Tl₂CO₃ (C2/m), (201) surface plane, top layer Tl, then O; r²SCAN+rVV10; isotropic surface stress f (tensile positive): 0.1 N/m
SrTm₂S₄ (Pnma), (100) surface plane, top layer Sr, then S; r2SCAN meta-GGA (remark: 4f levels left out); isotropic surface stress f (tensile positive): -0.3 N/m
EuRu₂Ge₂ (I4/mmm), (103) surface plane, top layer Ru, then Ge; r2SCAN meta-GGA; isotropic surface stress f (tensile positive): 0.9 N/m
Ca₂Zn₃Ga₄Ge (P4̄m2), (112) surface plane, top layer ZnGa, then Ca₂ZnGa₂Ge; r2SCAN meta-GGA; isotropic surface stress f (tensile positive): 1.6 N/m
Hf₂Ag (I4/mmm), (101) surface plane, top layer a half-occupied layer of Ag, then Hf; r2SCAN meta-GGA; isotropic surface stress f (tensile positive): 2.3 N/m
CaSc₃Rh₄ (R3̄m), (101̄1) surface plane, top layer a half-occupied layer of Ca, then Rh; r2SCAN meta-GGA; isotropic surface stress f (tensile positive): 2.0 N/m
Zr3Pt4 (R-3), (10-11) surface, ending in half a plane of Zr2Pt over Pt; r2SCAN meta-GGA; isotropic surface stress f (tensile positive): 1.6 N/m
Eu2GeB2O8 (Pbcn), (110) surface, ending in O (out of GeO2) over GeO (out of GeO2) and BO; r2SCAN meta-GGA; isotropic surface stress f (tensile positive): 0.9 N/m
YbPo (Fm3̄m), (110) surface plane, top layer a half-occupied layer of YbPo, then YbPo; r²SCAN+rVV10; isotropic surface stress f (tensile positive): 0.4 N/m
CuGe₂As₃ (Imm2), (010) surface plane, top layer GeAs, then CuAs; r2SCAN meta-GGA; isotropic surface stress f (tensile positive): 2.3 N/m
Na₂Pr₄O₂Cl₉ (P2₁/m), (001) surface plane, top layer Cl, then 2 Na; r2SCAN meta-GGA (remark: 4f levels left out); isotropic surface stress f (tensile positive): 0.0 N/m
Rb3VO(CO3)(O2)2 (Cm), (010) surface, ending in Rb over O; r2SCAN meta-GGA; isotropic surface stress f (tensile positive): 0.3 N/m
BaCaSn (Pnma), (001) surface plane, top layer Ba, then Sn; r2SCAN meta-GGA; isotropic surface stress f (tensile positive): 0.3 N/m
URhGa₅ (P4/mmm), (112) surface plane, top layer 2 Ga, then URhGa; r2SCAN meta-GGA; isotropic surface stress f (tensile positive): 1.1 N/m
Ba₆NiPd (P3̄1c), (101̄1) surface plane, top layer a half-occupied layer of Ni, then Ba; r2SCAN meta-GGA; isotropic surface stress f (tensile positive): 0.2 N/m
Sr3Ir4In4 (I-43m), (100) surface, ending in 2 In over 2 Ir; r2SCAN meta-GGA; isotropic surface stress f (tensile positive): 0.4 N/m
AgGaTeS (Cc), (010) surface, ending in Ag over Te; r²SCAN+rVV10; isotropic surface stress f (tensile positive): 0.7 N/m
Hf₃NiSb₇ (Pnma), (001) surface plane, top layer Sb, then HfNiSb, Sb and Sb; r2SCAN meta-GGA; isotropic surface stress f (tensile positive): 0.2 N/m
B2 PdAl (Pm3̄m), (111) surface plane, top layer a half-occupied layer of Pd, then Al; r2SCAN meta-GGA; isotropic surface stress f (tensile positive): 2.4 N/m
BaIr₂Si₉ (C2/c), (010) surface plane, top layer a half-occupied layer of Si, then Ba; r2SCAN meta-GGA; isotropic surface stress f (tensile positive): 1.6 N/m
SrAu₂O₄ (I4₁/a), (121) surface plane, top layer a half-occupied layer of Au, then O; r2SCAN meta-GGA; isotropic surface stress f (tensile positive): 0.8 N/m
MgZn2-type TiZn₂, (101̄0) surface plane, top layer a half-occupied layer of Zn, then 2 Zn and Ti₂Zn; r2SCAN meta-GGA; isotropic surface stress f (tensile positive): 1.7 N/m
Ti₂Si₂O₇ (C2/m), (110) surface plane, top layer 2 O, then Ti; r²SCAN+U; isotropic surface stress f (tensile positive): 2.5 N/m
K₂SnSe₃ (P1̄), (010) surface plane, top layer K, then Se; r²SCAN+rVV10; isotropic surface stress f (tensile positive): 0.1 N/m
Ti₆ZnBi (Pm3̄), (111) surface plane, top layer a half-occupied layer of Zn, then 3 Ti; r2SCAN meta-GGA; isotropic surface stress f (tensile positive): 0.3 N/m
HfFeRhGa (F4̄3m), (110) surface plane, top layer HfFeRhGa, then HfFeRhGa; r2SCAN meta-GGA; isotropic surface stress f (tensile positive): 1.8 N/m
Ba4Ir3O10 (P21/c), (100) surface, ending in O over Ba and IrO; r2SCAN meta-GGA; isotropic surface stress f (tensile positive): 0.7 N/m
Cu₂Si (Immm), (001) surface plane, top layer a half-occupied layer of Si, then Cu; r2SCAN meta-GGA; isotropic surface stress f (tensile positive): 4.0 N/m
CuIn (P6/mmm), (101̄0) surface plane, top layer a half-occupied layer of CuIn, then In; r2SCAN meta-GGA; isotropic surface stress f (tensile positive): 1.4 N/m
ordered Ba₀.₅Ca₀.₅AgAs (P3̄m1), (0001) surface plane, top layer a half-occupied layer of Ba, then As; r²SCAN+rVV10 (remark: The ionisation energy lies outside the usual range, so it may be wrong); isotropic surface stress f (tensile positive): 0.4 N/m
LiLa₂HO₃ (Immm), (001) surface plane, top layer O, then La; r2SCAN meta-GGA; isotropic surface stress f (tensile positive): 4.2 N/m
BaMgSi (Pnma), (100) surface, ending in Ba over Mg; r2SCAN meta-GGA (remark: The ionisation energy lies outside the usual range, so it may be wrong); isotropic surface stress f (tensile positive): 1.1 N/m